Sn2MgAgSe4 (space group P2/m) by DFT (r2SCAN) → Re(ε) at 633 nm 9.9, imaginary dielectric function ε_2(633 nm) 7.7
BiPtBa (space group P-6m2) by r²SCAN+rVV10 → Re(ε) at 633 nm -2.1, imaginary dielectric function ε_2(633 nm) 8.2
Cu3MnTi8 (space group P4/mmm) by DFT (r2SCAN) → Re(ε) at 633 nm -2.1, imaginary dielectric function ε_2(633 nm) 27
Sr4GaGe3 (space group Pmm2) by DFT (r2SCAN) → Re(ε) at 633 nm 11, imaginary dielectric function ε_2(633 nm) 12
Sn2MgSc2 (space group P4/mbm) by DFT (r2SCAN) → Re(ε) at 633 nm 1.0, imaginary dielectric function ε_2(633 nm) 21
Sc6SbP3S2 (space group C2/m) by DFT (r2SCAN) → Re(ε) at 633 nm 6.4, imaginary dielectric function ε_2(633 nm) 7.6
MoTi2 (space group Pnma) by DFT (r2SCAN) → Re(ε) at 633 nm 0.64, imaginary dielectric function ε_2(633 nm) 30
SnGa3Y2 (space group Pmm2) by DFT (r2SCAN) → Re(ε) at 633 nm -0.89, imaginary dielectric function ε_2(633 nm) 39
AuAg2Zr (space group I-4m2) by DFT (r2SCAN) → Re(ε) at 633 nm -2.3, imaginary dielectric function ε_2(633 nm) 12
Sc2CuAu3 (space group P4mm) by DFT (r2SCAN) → Re(ε) at 633 nm 11, imaginary dielectric function ε_2(633 nm) 17
MnZr3 (space group P4/mmm) by DFT (r2SCAN) → Re(ε) at 633 nm -6.9, imaginary dielectric function ε_2(633 nm) 18
SnRhY2Si (space group C2/m) by DFT (r2SCAN) → Re(ε) at 633 nm 6.1, imaginary dielectric function ε_2(633 nm) 15
AuSc2YC (space group P4/mmm) by DFT (r2SCAN) → Re(ε) at 633 nm 5.7, imaginary dielectric function ε_2(633 nm) 14
Ni4Cu3AgO12 (space group Im-3) by r²SCAN+U → Re(ε) at 633 nm -0.24, imaginary dielectric function ε_2(633 nm) 7.5
RuLa2Sr (space group R3m) by DFT (r2SCAN) → Re(ε) at 633 nm 1.2, imaginary dielectric function ε_2(633 nm) 18
SnBiTe2 (space group Cmcm) by r²SCAN+rVV10 → Re(ε) at 633 nm -8.0, imaginary dielectric function ε_2(633 nm) 37
Y4Se2S (space group R-3m) by r²SCAN+rVV10 → Re(ε) at 633 nm -3.2, imaginary dielectric function ε_2(633 nm) 7.4
Sn6Ir4Sr (space group I-42m) by DFT (r2SCAN) → Re(ε) at 633 nm 19, imaginary dielectric function ε_2(633 nm) 9.9
SnRhCoZr (space group F-43m) by DFT (r2SCAN) → Re(ε) at 633 nm 24, imaginary dielectric function ε_2(633 nm) 19
Cr3Ge (space group Pm-3n) by DFT (r2SCAN) → Re(ε) at 633 nm 3.4, imaginary dielectric function ε_2(633 nm) 26
ZnAuCuTi (space group F-43m) by DFT (r2SCAN) → Re(ε) at 633 nm 1.1, imaginary dielectric function ε_2(633 nm) 14
Y6Si2SbTe3 (space group C2/m) by r²SCAN+rVV10 → Re(ε) at 633 nm 6.7, imaginary dielectric function ε_2(633 nm) 11
In4MgAgSe8 (space group R3m) by r²SCAN+rVV10 → Re(ε) at 633 nm 7.1, imaginary dielectric function ε_2(633 nm) 2.2
TaAs (tantalum arsenide) (space group I41md) by DFT (r2SCAN) → Re(ε) at 633 nm 11, imaginary dielectric function ε_2(633 nm) 19
NbVCP (space group P-6m2) by DFT (r2SCAN) → Re(ε) at 633 nm 0.43, imaginary dielectric function ε_2(633 nm) 21
TiFeZn (space group I4mm) by DFT (r2SCAN) → Re(ε) at 633 nm 6.6, imaginary dielectric function ε_2(633 nm) 23
Nb4ScC4 (space group I4/m) by DFT (r2SCAN) → Re(ε) at 633 nm 3.7, imaginary dielectric function ε_2(633 nm) 21
manganese nickel nitride antiperovskite by DFT (r2SCAN) → Re(ε) at 633 nm 3.5, imaginary dielectric function ε_2(633 nm) 19
Sn4Pd3ScLa2 (space group P-4m2) by DFT (r2SCAN) → Re(ε) at 633 nm 0.82, imaginary dielectric function ε_2(633 nm) 15
Sr2Ir3PtGe4 (space group P-4m2) by DFT (r2SCAN) → Re(ε) at 633 nm -6.3, imaginary dielectric function ε_2(633 nm) 11
AgRh3La2Ge4 (space group P-4m2) by DFT (r2SCAN) → Re(ε) at 633 nm -3.6, imaginary dielectric function ε_2(633 nm) 11
TiInPdTe3 (space group P21/m) by r²SCAN+rVV10 → Re(ε) at 633 nm 8.0, imaginary dielectric function ε_2(633 nm) 19